DFT results

Within rev-vdW-DF2 on r2SCAN+rVV10 geometries, the reaction Si-CH3 + HF → Si-F + CH4 of one molecule with one Si-CH3 bond in organosilicate glass (SiCOH) with CH3/Si = 2/3 (Si27C18O45H54 model) (at a typical Si–C linkage of 1.84 Å, target Si bonded to 3 O and 1 C, leaving C to 3 H and 1 Si, with Si–C–X angles of 110°, 111° and 111°) (remark: barely checked against measurements; the glass is a bond-switching model; probably about 0.2 eV too low, to judge by coupled cluster on molecules) is found to have a TS energy (relative to the isolated molecule and bare glass) of 1.45 eV and a barrier height from the molecule's lowest-energy configuration adjacent to the bond of 1.85 eV. Within rev-vdW-DF2//r2SCAN+rVV10, the reaction MoO2Cl2 → MoO2Cl* + Cl* on bare Ir(111) (1.02 nm² cell) (remark: r2SCAN+rVV10 missed its lab check on barriers; a higher saddle may lie on the way) is found to have an energy of the transition state with respect to the separated reactants of -1.83 eV and a largest barrier from a minimum on the path itself of 0.04 eV. Within optB88-vdW//r2SCAN+rVV10, the reaction [C2H3O2]* + Hf(OiPr)4 → OiPr* + [C2H3O2]Hf(OiPr)3* (Hf(OiPr)4 = tetraisopropoxohafnium) at a full inhibitor layer of acetic acid (bound by AcOH → C2H3O2* + ½ H2; 7.4 per nm²) on clean W(110) (surface cell area 1.48 nm²) (remark: not checked against measurements; from a constrained structure, not a true saddle) is found to have an energy of the transition state with respect to the separated reactants of 6.05 eV and an activation energy Ea referenced to the adsorbed state of 7.21 eV. Within rev-vdW-DF2//r2SCAN+rVV10, the reaction O-[C6H15Si]* + MoCl5 → O-MoCl4* + [C6H15Si]Cl at a full inhibitor layer of butyl(dimethylamino)dimethylsilane (bound by SiMe2(nBu)(NMe2) + H* → SiC6H15* + C2H7N; 2.7 per nm²), less one molecule per cell, on a-Al2O3 (7.2 OH/nm²) (surface cell area 1.11 nm²) (remark: not checked against measurements; from a constrained structure, not a true saddle; one patch of a glass that a learned potential made; the reference layer relaxed to a lower form; the slab has a lower form; the true top may be higher) is found to have an energy of the transition state with respect to the separated reactants of 0.97 eV and an activation energy Ea referenced to the adsorbed state of 1.95 eV. Within optB88-vdW//r2SCAN+rVV10, the reaction [C4H9O3P]H* + HfCl4 → [C4H9O3P]HfCl3* + HCl at a full inhibitor layer of butylphosphonic acid (bound by BuPO3H2 → PC4H10O3* + ½ H2; 5.6 per nm²), less one molecule per cell, on clean TiN (100) facet (surface cell area 1.78 nm²) (remark: not checked against measurements; an unconfirmed saddle) is found to have an energy of the transition state with respect to the separated reactants of 1.17 eV and an activation energy Ea referenced to the adsorbed state of 1.80 eV. The reaction Hf(NMe2)4 → HfC8H24N4(H)* (in which the surface's O-H bond parts, with what it took from the surface in brackets; Hf(NMe2)4 = tetrakis(dimethylamido)hafnium) at a full inhibitor layer of (diethylamino)trimethylsilane (bound by SiMe3(NEt2) + H* → SiC3H9* + C4H11N; 2.5 per nm²) on a-HfO2 (6.7 OH/nm²) (surface cell area 1.19 nm²) was studied in ωB97M-V//r2SCAN+rVV10 (remark: not checked against measurements; one patch of a glass that a learned potential made), where its energy of the transition state with respect to the separated reactants equals -0.58 eV, its activation energy Ea referenced to the adsorbed state equals 0.44 eV and its change in transition-state energy due to the inhibitor (inhibited − uninhibited, most favorable site on each) equals 2.07 eV. Within ωB97M-V//r2SCAN+rVV10, the reaction Ru(tmm)(CO)3 → Ru(tmm)(CO)2* + CO (Ru(tmm)(CO)3 = tricarbonyl(trimethylenemethane)ruthenium) at a full inhibitor layer of HCOOH (bound by HCOOH + OH* → CHO2* + H2O; 1.4 per nm²) on SiOCH, modeled as methylated amorphous SiO2 with 2.8 Si-CH3 and 1.4 OH per nm² (surface cell area 1.45 nm²) (remark: not checked against measurements; an unconfirmed saddle; one patch of a glass that a learned potential made; the slab may have a lower form) is found to have an energy of the transition state with respect to the separated reactants of 1.06 eV, an activation energy Ea referenced to the adsorbed state of 1.63 eV and a change in transition-state energy due to the inhibitor (inhibited − uninhibited, most favorable site on each) of -0.05 eV. Within r2SCAN on r2SCAN+rVV10 geometries, the reaction Si-N + NH3 → Si-NH2 + H-N of one molecule with one Si-N bond in a-SiBCN containing 8 at.% H (Si28B24N54C8H10 cell) (one bond selected for low TS and product energies, r = 1.84 Å, CN(attacked Si) = 4 N, CN(leaving N) = 3 Si, angles to the bond at the leaving atom 108° and 129°) (remark: barely checked against measurements; the glass is a bond-switching model; this glass's gap and easiest reactions may be those of defects; probably about 0.2 eV too low, to judge by coupled cluster on molecules) is found to have a TS energy (relative to the isolated molecule and bare glass) of -0.49 eV and a barrier height from the molecule's lowest-energy configuration adjacent to the bond of 0.64 eV. The reaction AlMe2(OiPr) → AlMe(OiPr)* + Me* (AlMe2(OiPr) = isopropoxodimethylaluminium) on clean Mo(110) (surface cell area 1.12 nm²) was studied in RPBE//r2SCAN+rVV10 (remark: r2SCAN+rVV10 missed its lab check on barriers; a higher saddle may lie on the way), where its energy of the transition state with respect to the separated reactants equals -0.89 eV and its largest barrier from a minimum on the path itself equals 0.05 eV. Within r2SCAN+rVV10, the reaction Si-C + NH3 → Si-NH2 + H-C of one molecule with one Si-C bond in Si32C16O48H32 model of organosilicate glass (SiCOH) in which one bridge in four is CH2 (at a typical Si–C linkage of 1.85 Å, target Si bonded to 2 O and 2 C, leaving C to 2 H and 2 Si, with Si–C–X angles of 110°, 110° and 111°) (remark: barely checked against measurements; the glass is a bond-switching model; probably about 0.2 eV too low, to judge by coupled cluster on molecules) is found to have a TS energy (relative to the isolated molecule and bare glass) of 2.13 eV and a barrier height from the molecule's lowest-energy configuration adjacent to the bond of 2.65 eV. Within rev-vdW-DF2//r2SCAN+rVV10, the reaction Si-H* + Ir(acac)3 → Si-Ir(acac)2* + Hacac (ligand exchange on a hydrogen-ended surface) on Si(100)-(2×1), with one H on each dimer atom (1.18 nm² cell) (remark: not checked against measurements; a structure isn't fully relaxed; crowded by its periodic images) is found to have an ETS − E(separated reactants) of 1.20 eV. The reaction MoCl5 → MoCl4* + Cl* at a full inhibitor layer of (dimethylamino)trimethylsilane (bound by SiMe3(NMe2) + H* → SiC3H9* + C2H7N; 2.7 per nm²) on amorphous WO3 with 4.1 OH/nm² (model of the native oxide on W) (surface cell area 1.46 nm²) was studied in r2SCAN+rVV10 (remark: not checked against measurements; a higher saddle may lie on the way; an unconfirmed saddle; one patch of a glass that a learned potential made), where its energy of the transition state with respect to the separated reactants equals 0.55 eV, its activation energy Ea referenced to the adsorbed state equals 1.03 eV and its change in transition-state energy due to the inhibitor (inhibited − uninhibited, most favorable site on each) equals 1.29 eV. The reaction [C6H5N]H* + Ru(EtCp)2 → [C6H5N]Ru(EtCp)* + EtCpH (Ru(EtCp)2 = bis(ethylcyclopentadienyl)ruthenium) at a full inhibitor layer of aniline (bound by aniline + OH* → C6H6N* + H2O; 2.3 per nm²), less one molecule per cell, on hydroxylated m-ZrO2(-111) with 4.5 × 10¹⁴ bridging OH/cm² (surface cell area 1.33 nm²) was studied in optB88-vdW//r2SCAN+rVV10 (remark: not checked against measurements), where its energy of the transition state with respect to the separated reactants equals 1.42 eV, its activation energy Ea referenced to the adsorbed state equals 2.89 eV, its final-state energy with products adsorbed, relative to reactants at infinite separation equals 0.84 eV and its ΔE, separated reactants → separated products equals 0.68 eV. Within rev-vdW-DF2//r2SCAN+rVV10, the reaction Ru(tmm)(CO)3 → Ru(tmm)(CO)2* + CO (Ru(tmm)(CO)3 = tricarbonyl(trimethylenemethane)ruthenium) at a full inhibitor layer of acetic acid (bound by AcOH + OH* → C2H3O2* + H2O; 5.6 per nm²) on Cu2O(100) with 5.6 bridging OH per nm² (a model of copper's native oxide) (1.43 nm² cell) (remark: not checked against measurements; a surface atom is drawn up, over an unknown barrier; from a constrained structure, not a true saddle; its electronic state is in doubt) is found to have an energy of the transition state with respect to the separated reactants of 3.99 eV, an activation energy Ea referenced to the adsorbed state of 4.37 eV and a change in transition-state energy due to the inhibitor (inhibited − uninhibited, most favorable site on each) of 3.08 eV. The reaction C6H6N* + H2O → aniline + OH* at a full inhibitor layer of aniline (bound by aniline + OH* → C6H6N* + H2O; 3.6 per nm²) on (0001) surface of wurtzite CoO bearing 5.7 bridging OH groups per square nanometre, representing cobalt native oxide (surface cell area 1.40 nm²) was studied in optB88-vdW//r2SCAN+rVV10 (remark: r2SCAN+rVV10 missed its lab check on layers' densities and losses; this method nearly closes the oxide's gap), where its energy of the transition state with respect to the separated reactants equals -0.59 eV, its final-state energy with products adsorbed, relative to reactants at infinite separation equals -0.63 eV, its ΔE, separated reactants → separated products equals 0.50 eV, its ΔE, separated reactants → separated products, annealed surface equals 0.13 eV and its energy required to desorb the gaseous product equals 1.12 eV. Within rev-vdW-DF2//r2SCAN+rVV10, the reaction Ru(tmm)(CO)3 → Ru(tmm)(CO)3* (between the inhibitors; Ru(tmm)(CO)3 = tricarbonyl(trimethylenemethane)ruthenium) at a full inhibitor layer of (dimethylamino)trimethylsilane (bound by SiMe3(NMe2) → SiC5H14N* + ½ H2; 1.9 per nm²) on clean Ru(0001) (surface cell area 1.57 nm²) (remark: not checked against measurements; the inhibitors move aside, over an unknown barrier; the top may be a constrained point on the way into the layer) is found to have an energy of the transition state with respect to the separated reactants of 1.13 eV and an activation energy Ea referenced to the adsorbed state of 1.08 eV.